First-principles data

When InGeTe (R-3m) is calculated with r2SCAN+rVV10, the lattice constant a is 4.190 Å, the lattice constant c is 36.82 Å, the density is 5.606 g/cm³ and the mean distance to the nearest neighbour is 2.657 Å.